Calculated properties

Formula; Symmetry; System; Method; Remark; Result
the reaction CH3C(C)CO* → CH3CC* + CO* on Ru(0001); -; -; optB88-vdW//rev-vdW-DF2; not checked against measurements; reaction energy at infinite separation of the adsorbed species -0.50 eV
reduced-density amorphous InGaZnO₄ (ρ = 5.24 g cm⁻³); -; "O atom (neighbours Ga at 1.81 Å (which has 4 O), Zn at 1.99 Å (4 O), Zn at 2.05 Å (4 O), Zn at 2.06 Å (3 O); 2.8 Å from the defect) at an O vacancy holding one H (charge +1; as H on metal; the missing O was bonded to 1 Ga and 2 Zn; nearest metals Ga at 1.9 Å, Zn at 2.1 Å, Zn at 2.2 Å, Zn at 3.0 Å and Ga at 3.0 Å)"; LAK on r²SCAN geometries; "such values missed their lab check; a learned potential made the glass; includes a lasting rearrangement of the glass"; "¹⁷O C_Q -2.60 MHz; η_Q 0.78"
anatase (titania); -; Y-for-Ti substitution (Y_Ti), charge -1, atom: O with 2 Ti at 1.91 to 1.93 Å and 1 Y at 2.24 Å, 2.2 Å from the defect; HSE06 ΔSCF on r²SCAN geometries; such values missed their lab check; O 1s core-electron binding energy shift (ΔCEBE) relative to the pristine lattice -0.40 eV
bare α-Al2O3(0001); -; "surface Al atom (bonded to 6 O; 0.7 Å below the adsorbate-free surface's top heavy atom) beside reacted SiMeCl3 (split into CH3Cl2Si (on Al and O) and Cl (on Al)), coverage 0.73 per nm²"; r²SCAN on r²SCAN+rVV10 geometries; other products may be lower; "atoms-in-molecules (AIM) charge on Al in the ground state 2.49 e; Q_Bader of Al (final state, incl. core-hole charge) 2.92 e"
Si-F cleavage reaction between the OH⁻ anion and halogen-etched silicon in aqueous media (cluster model: Si(SiH₃)₃-F); -; 2 further explicit waters, etchant at 1 mol/L, associative path; ωB97M-V/SMD//B3LYP-D4; this method missed its lab check; "ΔE_el(separated reactants → reactant complex) -19.8 kJ/mol; ΔE_el(separated reactants → intermediate adduct) -90.7 kJ/mol; second-step (Si–F bond scission) transition-state electronic energy relative to the reactants at infinite separation -82.9 kJ/mol; electronic energy change from the isolated reactants to the product complex -102.5 kJ/mol"
wurtzite gallium(III) nitride; -; interstitial Ir (Irᵢ), net spin 1 μB at charge +2 and 0 μB at charge +1; HSE06 + one-dimensional multiphonon theory; "one charge is never the lowest (negative U); other routes probably dominate; such values missed their lab check badly, and real capture can be far faster"; "electron capture cross section by direct multiphonon emission at room temperature for the defect in charge state +2 1.7e-23 cm²; electron capture cross section by direct multiphonon emission at 150 K for the defect in charge state +2 2.1e-24 cm²; electron capture cross section by direct multiphonon emission at 450 K for the defect in charge state +2 2.1e-22 cm²; electron capture coefficient C_n at room temperature by direct multiphonon capture, initial charge state +2 4.4e-16 cm³/s; apparent activation energy for thermally activated electron capture, from σ_n(T) near 300 K, capture at charge +2 0.13 eV"
formation of [Ga(C₃H₄N₂)(H₂O)₅]³⁺ from [Ga(H₂O)₆]³⁺ and C₃H₄N₂ in water with loss of H₂O; -; ligand, in any protonation state: imidazole; DLPNO-CCSD(T)/CBS//B3LYP-D4 plus ωB97M-V/SMD solvation with no outer waters; "the same calculation in ωB97M-V/SMD missed its lab check; the method's mean absolute error on like measurements is 9.5 log units"; log10 K_assoc at T = 25 °C 6.8
dimolybdenum carbide; Pbcn, orthorhombic; Al-for-C substitution (Al_C); RPBE on r²SCAN geometries; not checked against measurements; solution energy of Al relative to bulk Al and diamond 4.80 eV
gas-phase dissociative ionization e⁻ + TaCl4(dmp) → TaCl4 + dmp⁺ (rearranged) + 2 e⁻; -; dmp: 3-dimethylaminopropyl; B2GP-PLYP-D3(BJ)//ωB97X-D3(BJ); not checked against measurements; reaction threshold energy from thermochemistry at 0 K 8.36 eV
w-aluminum nitride; -; vacancy-assisted diffusion of substitutional Fe on Al sites, path: the lowest for long-range travel within one plane, charge -3; GGA-PBEsol; "a rival form or path lies close; the supercell may bias an open shell's anisotropy; not checked against measurements"; "strain derivative of the migration barrier for biaxial strain in the (001) plane (tensile positive) 162 meV/%; min. dE_m/dε over orientations (uniaxial stress ∥ [100], tensile ε > 0) 12 meV/%; largest (most positive) strain coefficient of the migration energy among orientations, under uniaxial tension along [100] 145 meV/%"
a-In–Ga–Zn–O with cation ratio In:Ga:Zn = 10:1:1; -; In atom (bonded to 5 O at 2.02 to 2.26 Å), defect-free, quenched sample 4; r²SCAN; "such values missed their lab check, which had only other elements; a learned potential made the glass"; "quadrupole coupling constant C_Q of ¹¹⁵In -370 MHz; η_Q 0.49"
rutile stannic oxide; -; oxygen–tin divacancy (V_O–V_Sn), charge -2, atom: O with 2 Sn at 1.92 to 1.94 Å, 2.2 Å from the defect; PBEsol ΔSCF on r²SCAN geometries; such values missed their lab check; O 1s core-electron binding energy shift (ΔCEBE) relative to the pristine lattice -2.25 eV
the gas-phase dissociation SiCl2I2 → SiClI2 + Cl; -; -; B2GP-PLYP-D3(BJ)//ωB97X-D3(BJ); not checked against measurements; bond dissociation energy D_0 4.33 eV
ditantalum silicide; I4/mcm, tetragonal; random distribution of tantalum vacancies, 6.2 per 100 lattice sites, or 9% of the Ta sites; GGA-PBEsol; -; "root-mean-square displacement of atoms from their ideal lattice positions 0.10 Å; largest principal strain against the perfect crystal at equal volume (in any cell, uncertain by up to 2 points) 0.2 %"
H-terminated Si(100)-(2×1) (one H per dimer atom); -; "surface Si atom (bonded to 2 Si, and to O and Mo of the adsorbate; 0.1 Å above the adsorbate-free surface's top heavy atom) beside reacted MoO2Cl2 (split into Cl2HMoO (with H from the slab, on Si) and O (on Si)), coverage 0.85 per nm²"; r²SCAN on r²SCAN+rVV10 geometries; other products may be lower; "atoms-in-molecules (AIM) charge on Si in the ground state 1.03 e; Q_Bader of Si (final state, incl. core-hole charge) 0.04 e"
Si dangling bond with two C back-bonds and one N back-bond near the nitridated SiO2/4H-SiC(11-20) interface; -; 0.6 Å into the 4H-SiC from interface 1, total charge 0, reaction: Si-H + HCl → Si-Cl + H2; r²SCAN + transition-state theory with a kT/h prefactor; "one path at one site in one model; not checked against measurements"; "common logarithm of the forward rate coefficient in s⁻¹, with zero-point correction, at 125 °C 6.2; common logarithm of the forward rate coefficient in s⁻¹, with zero-point correction, at 400 °C 9.2; log10 of the ZPE-corrected reverse rate constant in s⁻¹ at 125 °C -7.3; log10 of the ZPE-corrected reverse rate constant in s⁻¹ at 400 °C 1.2"
tetragonal (P42/nmc) HfO2 with Y on 6.25% of the cation sites, compensating vacancies on 1.56% of the O sites and uncompensated vacancies on 1.56% of the O sites; -; stress-free, one quasi-random Hf30Y2O62 cell; HSE06 on r²SCAN+rVV10 geometries; "not checked against measurements; the tetragonal cell is distorted, and is tetragonal only on average"; "HOMO energy relative to the polar Pca2_1 phase, anion-aligned 0.46 eV; conduction-band offset relative to the polar Pca21 phase (anion-aligned) 0.50 eV"
reactant complex of the gas-phase oxidative addition Ir(EtCp) + H2O → IrH(EtCp)(OH); -; triplet; PBE0-D3(BJ)//ωB97X-D3(BJ); "not checked against measurements; strong spin-orbit coupling is left out"; ΔH(298 K) relative to separated reactants -85.5 kJ/mol
Mo self-diffusion along the Σ17 (530)[001] symmetric tilt grain boundary in bcc Mo; -; -; RPBE; "the same calculation in r2SCAN missed its lab check; may depend on the cell's width"; E_m of the Mo self-interstitial along [35̄0] 1.21 eV
dissociative electron capture by gaseous RuOI₂ to give RuOI⁻ and atomic iodine; -; -; B2GP-PLYP-D3(BJ)//ωB97X-D3(BJ); "not checked against measurements; a ground state's spin is unsure"; reaction threshold energy from thermochemistry at 0 K 0.38 eV
gas-phase reaction AsMe2(SiMe3) → AsMe2 + SiMe3; -; -; a collision-limit estimate on ωB97M(2)//PBE0-D3(BJ); not checked against measurements; "maximum possible log10 k∞ at 200 °C, k∞ in s⁻¹ -12.2; maximum possible log10 k∞ at 300 °C, k∞ in s⁻¹ -6.7; maximum possible log10 k∞ at 400 °C, k∞ in s⁻¹ -3.0"
a-Si₃N₄ with 4.3 NH₂/nm² and 4.3 NH/nm²; -; "reaction APTES → SiC9H23NO3* (in which the surface's N-Si bond parts; APTES = (3-aminopropyl)triethoxysilane), 1.16 nm² cell, gas at 10 Pa"; transition-state theory on optB88-vdW//r²SCAN+rVV10; "r2SCAN+rVV10 missed its lab check on sticking probabilities; crowded by its periodic images; its edge-sharing tetrahedra may be unusually reactive; one patch of a glass that a learned potential made; other bonds change too; the product can fall back, so it assumes a further step that takes 1 s; the slab has a lower form; with estimated vibrations"; "base-10 logarithm of the per-site net rate in s⁻¹ at 150 °C, assuming no competing reactions -3.9; base-10 logarithm of the per-site net rate in s⁻¹ at 250 °C, assuming no competing reactions -3.0; base-10 logarithm of the per-site net rate in s⁻¹ at 350 °C, assuming no competing reactions -2.9; base-10 logarithm of the per-site net rate in s⁻¹ at 450 °C, assuming no competing reactions -3.9"
HfO₂ with an amorphous structure; -; one H2O molecule, at one cell's lowest site, centred 2.08 Å from the nearest atom of the undisturbed glass, closest contact H to O 1.43 Å, at rest; r²SCAN+rVV10; "a learned potential made the glass; bonds of the glass change; for the intact gas, which may also react with the glass"; "highest harmonic normal-mode frequency of the gas species with the glass network fixed 2920 cm⁻¹; 2nd highest harmonic frequency of the guest (host atoms fixed) 2410 cm⁻¹; guest harm. vib. freq. (3rd highest, glass fixed) 1570 cm⁻¹; harmonic vibrational frequency of the guest's 4th highest mode with the glass atoms frozen 1190 cm⁻¹; harmonic vibrational frequency of the guest's 5th highest mode with the glass atoms frozen 1040 cm⁻¹; harmonic vibrational frequency of the guest's 6th highest mode with the glass atoms frozen 760 cm⁻¹"
uncovered (111) face of copper; -; "C atom (bonded to H and 2 C; one of 3 alike) of intact adsorbed pyridine, coverage 1.14 per nm²"; PBEsol ΔSCF on r²SCAN+rVV10 geometries; "not checked against measurements; a charge-transfer final state, so the main line may lie higher"; core-level C 1s binding-energy shift (relative to C bonded to H and 2 C in gaseous pyridine, 1.39 and 1.39 Å from its heavy neighbours, after adding the adsorbate-free surface's work function) -0.86 eV